Calculated properties

Within rev-vdW-DF2, CCCCC* → CCCC* + C* on Ru/Si-terminated RuSi(110) (CsCl structure) (remark: not checked against measurements; the surface itself rearranges) is found to have an energy of reaction with all species adsorbed separately of 0.29 eV. The reaction Br* + H* → HBr(g) (recombinative desorption) at two bonded surface atoms (Si-Br and C-H) on otherwise H-covered 4H-SiC(11-20) (1.07 nm² cell) was studied in RPBE//r²SCAN+rVV10 (remark: not checked against measurements), where its reaction energy to the separated products equals 3.19 eV, its E_rxn, adsorbed final state, no desorption equals 3.34 eV and its energy cost of desorbing the gaseous product from the surface equals -0.15 eV. Within ωB97M-V//r²SCAN+rVV10, the reaction O-[C4H12NSi]* + Ru(EtCp)(NC4H4) → O-Ru(NC4H4)* + [C4H12NSi]EtCp (Ru(EtCp)(NC4H4) = (ethylcyclopentadienyl)(pyrrolyl)ruthenium) at a full inhibitor layer of bis(dimethylamino)dimethylsilane (bound by SiMe2(NMe2)2 + H* → SiC4H12N* + C2H7N; 2.1 per nm²) on amorphous SiO₂ with 4.1 OH per 100 Å² of surface (in-plane cell area 1.45 nm²) (remark: not checked against measurements; one patch of a glass that a learned potential made; the slab has a lower form) is found to have an adsorbed-product state energy with respect to the isolated reactants of 2.97 eV and an energy of the separated products relative to the separated reactants of 3.78 eV. Within r²SCAN+rVV10, the reaction Al-O + H2O → Al-OH + H-O of one molecule with one Al-O bond in amorphous HfAl2O5 (lowest found in a search over such bonds) (remark: this method missed its lab check on reaction energies; a learned potential made the glass; the search is unsure in glasses with a metal; the attacked bond doesn't fully break) is found to have a ΔE_rxn (vs. free molecule + empty glass, negative = favourable) of -0.92 eV. Within HSE06-D3(BJ)//r²SCAN+rVV10, the reaction O-[C4H12NSi]* + Hf(MeCp)2Me(OMe) → O-Hf(MeCp)2(OMe)* + [C4H12NSi]Me (Hf(MeCp)2Me(OMe) = methoxo(methyl)bis(methylcyclopentadienyl)hafnium) at a full inhibitor layer of bis(dimethylamino)dimethylsilane (bound by SiMe2(NMe2)2 + H* → SiC4H12N* + C2H7N; 1.7 per nm²), less one molecule per cell, on amorphous HfO₂ with 6.7 OH per 100 Å² of surface (in-plane cell area 1.19 nm²) (remark: not checked against measurements; one patch of a glass that a learned potential made; other bonds change too) is found to have an adsorbed-product state energy with respect to the isolated reactants of -1.56 eV and an energy of the separated products relative to the separated reactants of -0.34 eV. the reaction CHNC(CH3)NCH* → CHNC(CH3)NC* + H* on Al/Co-terminated CoAl(110) was studied in rev-vdW-DF2 (remark: not checked against measurements), where its energy of reaction with all species adsorbed separately equals -0.46 eV. the loss of one Cl atom from adsorbed BHCl₂ to the Ni(111) surface, leaving BHCl* and Cl* was studied in r²SCAN+rVV10//rev-vdW-DF2 (remark: not checked against measurements), where its energy of reaction with all species adsorbed separately equals -0.62 eV. the reaction cyclo[CH(O)CH2CHCHCHCH2CH2CH]* + O* → cyclo[CH(O)CH2CHCHCHCHCH2CH]* + OH* on Cu(111) was studied in r²SCAN+rVV10//rev-vdW-DF2 (remark: not checked against measurements), where its energy of reaction with all species adsorbed separately equals -0.47 eV. Within optB88-vdW//rev-vdW-DF2, the elementary step TiBr₂* + * → TiBr* + Br* on Al₃Ti(110) with Al termination (remark: this method puts whole depositions too far uphill; the program warned about an electronic state) is found to have an energy of reaction with all species adsorbed separately of 0.59 eV. the reaction NH2* → NH* + H* on Si-terminated CoSi2(111) was studied in RPBE//rev-vdW-DF2 (remark: not checked against measurements), where its energy of reaction with all species adsorbed separately equals 0.80 eV. Within rev-vdW-DF2, the reaction CH2CCH* → CH2CC* + H* on Ir(211) (remark: not checked against measurements) is found to have an energy of reaction with all species adsorbed separately of -0.41 eV. the reaction Mo(cyclo[CCHCHCHCHCH])(C6H6)* → Mo(C6H6)* + cyclo[CCHCHCHCHCH]* on Mo/N-terminated β-Mo2N(001) was studied in optB88-vdW//rev-vdW-DF2 (remark: this method puts whole depositions too far uphill), where its energy of reaction with all species adsorbed separately equals 0.67 eV. The reaction Ru(tmm)(CO)3 → Ru(tmm)(CO)2* + CO (Ru(tmm)(CO)3 = tricarbonyl(trimethylenemethane)ruthenium) at a full inhibitor layer of trimethoxy(propyl)silane (bound by Si(nPr)(OMe)3 + H* → SiC5H13O2* + CH4O; 1.8 per nm²) on TiN(111), with a full layer of O in the places of the next N, and H on one O in three (1.62 nm² cell) was studied in r²SCAN+rVV10 (remark: not checked against measurements; the separated products may be too high), where its energy of the separated products relative to the separated reactants equals 1.42 eV. hydrogen abstraction from H₂O* by iPr-amd* yielding OH* and HiPr-amd* on the (0001) surface of cobalt (HiPr-amd: N,N'-diisopropylacetamidine, iPr-amd: N,N'-diisopropylacetamidinate) was studied in rev-vdW-DF2 (remark: not checked against measurements), where its energy of reaction with all species adsorbed separately equals -0.31 eV. Within rev-vdW-DF2//r²SCAN+rVV10, the reaction C2H5S* + H2 → EtSH + H* at a full inhibitor layer of ethanethiol (bound by EtSH → C2H5S* + ½ H2; 6.3 per nm²) on bare (0001) face of ruthenium (in-plane cell area 1.57 nm²) (remark: r2SCAN+rVV10 missed its lab check on layers' densities and losses) is found to have an adsorbed-product state energy with respect to the isolated reactants of 0.34 eV, an energy of the separated products relative to the separated reactants of 0.86 eV and a reaction energy for desorption of the gaseous product of 0.52 eV. The reaction Zr-O + NH3 → Zr-NH2 + H-O of one molecule with one Zr-O bond in vitreous ZrO₂ (for one representative 2.02 Å Zr–O bond, attacked Zr coordinated by 7 O, leaving O by 3 Zr, at 107° and 145° to the breaking bond) was studied in PBE0-D3(BJ) on r²SCAN+rVV10 geometries (remark: the same calculation in r2SCAN+rVV10 missed its lab check on reaction energies; a learned potential made the glass; other bonds change too; the search is unsure in glasses with a metal; the attacked bond doesn't fully break), where its ΔE_rxn (vs. free molecule + empty glass, negative = favourable) equals 1.46 eV. Within r²SCAN+rVV10, the reaction Cl* + H* → HCl(g) (recombinative desorption) at two bonded surface atoms (Ge-Cl and Sn-H) on otherwise hydrogen-covered germanium (110) surface (in-plane supercell area 1.36 nm²) (remark: not checked against measurements) is found to have a reaction energy to the separated products of 1.67 eV, an E_rxn, adsorbed final state, no desorption of 1.43 eV and an energy cost of desorbing the gaseous product from the surface of 0.24 eV. Within rev-vdW-DF2, the reaction CH₂CCCHCHCH* + O* → CH₂CCCHCHC* + OH* on the Rh(211) surface (remark: not checked against measurements) is found to have an energy of reaction with all species adsorbed separately of -0.43 eV. Within optB88-vdW//rev-vdW-DF2, the surface reaction AlH(CH₃)_ads → AlH_ads + CH₃_ads at the Al/Ir-terminated (110) surface of IrAl (remark: this method puts whole depositions too far uphill; a bond is so stretched that an adsorbate may be little more than its pieces) is found to have an energy of reaction with all species adsorbed separately of 0.81 eV. Within r²SCAN+rVV10//rev-vdW-DF2, the reaction SiBrI* → SiI* + Br* on Si-terminated C49-TiSi2(021) (axes a < c < b) (remark: not checked against measurements) is found to have an energy of reaction with all species adsorbed separately of -0.98 eV. Within optB88-vdW//r²SCAN+rVV10, the reaction [C2H2N3]* + HfCp(NMe2)3 → NMe2* + [C2H2N3]Hf(C5H5)(NMe2)2 (HfCp(NMe2)3 = (cyclopentadienyl)tris(dimethylamido)hafnium) at a full inhibitor layer of 1,2,4-triazole (bound by triazole + NH2* → C2H2N3* + NH3; 3.4 per nm²), less one molecule per cell, on a-Si₃N₄ slab terminated by NH₂ (4.3 nm⁻²) and NH (4.3 nm⁻²) (in-plane cell area 1.16 nm²) (remark: not checked against measurements; its edge-sharing tetrahedra may be unusually reactive; one patch of a glass that a learned potential made; the slab has a lower form) is found to have an adsorbed-product state energy with respect to the isolated reactants of -1.51 eV and an energy of the separated products relative to the separated reactants of -0.71 eV. The reaction GeH4(g) + H* → GeH3* + H2(g) (exchange with a surface group; the molecule's Ge atom gives one of its own H atoms to the leaving group, and takes the surface's) at a surface Si atom on H-covered Si(001)-2×1, with one P atom just under the site (2.36 nm² cell) was studied in RPBE//r²SCAN+rVV10 (remark: not checked against measurements; other bonds change too; the product isn't quite the equation's), where its overall reaction energy, from separated reactants to separated products equals 1.18 eV, its reaction energy to the adsorbed product state, referenced to the separated reactants, before desorption equals 1.19 eV and its energy cost of desorbing the gaseous product from the surface equals 0.00 eV. the reaction AlF* + H* → Al* + HF* on Mo(111) was studied in rev-vdW-DF2 (remark: this method puts whole depositions too far uphill), where its energy of reaction with all species adsorbed separately equals 1.69 eV. the elementary step CHNH* + * → HCN* + H* on Mo₃Si(110) with Si termination was studied in rev-vdW-DF2 (remark: not checked against measurements), where its energy of reaction with all species adsorbed separately equals 0.33 eV.